Computed values

According to r²SCAN+rVV10, Cs3Bi2Br6Cl3 (P-3m1) has an electron mass (in the ab plane) of 0.36 m_e and an electron mass (along c) of 0.78 m_e.
At the r2SCAN level, LuRhZn$_4$ (F$\bar{4}$3m, cubic) shows a nearest neighbours (Zn–Zn) of 2.49 Å, a nearest neighbours (Rh–Zn) of 2.94 Å and a nearest neighbours (Lu–Zn) of 2.95 Å.
According to HSE06, LaP (P6$_3$/mmc, hexagonal) has a calculated band gap of 0.00 eV.
At the r²SCAN+rVV10 level, the 237Np Mössbauer spectrum of TlCuNpBr$_6$ (P$\bar{3}$1c, trigonal) shows an isomer shift against NpAl2 (Np) of 0.00 mm/s.
According to r2SCAN, LaNiPdSn$_2$ (P4/nmm, tetragonal) has a width of hyperbolic range of 0.00 eV and a mean interband ε2 from 800 to 2500 nm of 26.
According to r2SCAN, Sc$_3$IrGa$_2$ (P4/mmm, tetragonal) has a nearest neighbours (Sc–Ir) of 2.80 Å and a nearest neighbours (Sc–Ga) of 2.89 Å.
According to r2SCAN, SrRuO4F (C2/m) has a volume of 17.3 Å³/atom.
At the r²SCAN+rVV10 level, GdInBr$_6$ (C2, monoclinic) shows an other spins edge below the valence band top of 0.05 eV and an other spins edge above the conduction band bottom of 0.04 eV.
At the r2SCAN level, PrOs$_2$B$_2$ (Fddd, orthorhombic) shows a bulk modulus of 204 GPa.
According to r²SCAN shifted to the HSE06 gap, TcRbCsF6 (P-31c) has a refractive index at 589 nm (across c) of 1.47 and a refractive index at 589 nm (along c) of 1.46.
At the r2SCAN level, La3ScNi8 (R3m) shows an interband ε2 (0.5 eV) of 78, an interband ε2 (0.75 eV) of 68, an interband ε2 (1 eV) of 58, an interband ε2 (1.25 eV) of 43, an interband ε2 (1.5 eV) of 30 and an interband ε2 (2 eV) of 26.
At the r2SCAN level, LiGe (I41/amd) shows a mean Bader basin volume (Li) of 3.6 Å³ and a mean Bader basin volume (Ge) of 27.8 Å³.
At the r2SCAN level, V$_6$WRu$_5$ (Cmmm, orthorhombic) shows an energy of formation of -0.29 eV/atom.
According to r2SCAN, Ca2AgIrO6 (P1) has a largest spin moment within a sphere of 0.93 μB.
According to HSE06, V$_4$O$_3$F$_9$ (P1, triclinic) has a calculated least direct gap of 2.64 eV.
According to r²SCAN+rVV10 shifted to the HSE06 gap, YAgP$_2$S$_6$ (P$\bar{3}$1c, trigonal) has a refractive index at long wavelengths of 2.41, an electronic permittivity of 5.79, a refractive index at 589 nm of 2.53, a birefringence at long wavelengths of 0.223, a birefringence at 589 nm of 0.262 and a Abbe number of 15.